Sr2Cu2Al (R-3m) by r2SCAN+SOC -> formation energy -0.19 eV per atom
Pt5Se8Te2 (P3m1) by rev-vdW-DF2 -> formation energy -0.36 eV per atom
ordered In0.5Al0.5O (Cm) by LAK (remark: doubtful: it includes the strain energy of another functional's geometry) -> formation energy -2.32 eV per atom
ZrMnPd6 (P4/mmm) by OFR2 -> formation energy -0.56 eV per atom